Computed values

Task: estimate the r2SCAN meta-GGA result for BeCo [Pm-3m].
Answer: density of states within about 0.2 eV of the Fermi level 0.865 states/eV per atom, mean Fermi velocity 3.744 10⁵ m/s, spin polarisation near the Fermi level -63.38 % and largest spin moment on one atom 0.478 μB

Q: What does r2SCAN+SOC give for trigonal Ga₃AlN₄ [P3m1, trigonal]?
A: The volume is 11.1 Å³ per atom.

Task: estimate the DFT-LDA result for orthorhombic Pt₂GeSi [Pmc2₁, orthorhombic] (+1% biaxial strain in the (001) plane).
Answer: calculated band gap 0.00 eV

Task: estimate the DFT-LDA result for tetragonal CdZnO₂ [P4̄m2, tetragonal] (-0.75% uniaxial strain along [100]).
Answer: volume 13.4 Å³ per atom